Calculated properties

## subsurface sulfur occupying an interstitial position in Mo(100), 1.3 sulfur atoms per nm², in the most stable of the sites lying 2.15 to 4.3 Å under the surface
rev-vdW-DF2 results
remark: this method missed its lab check on pure metals
reaction energy for H2S(g) → S(absorbed) + H2(g) (negative if exothermic): 3.33 eV
E_rel with respect to S_ads: 6.78 eV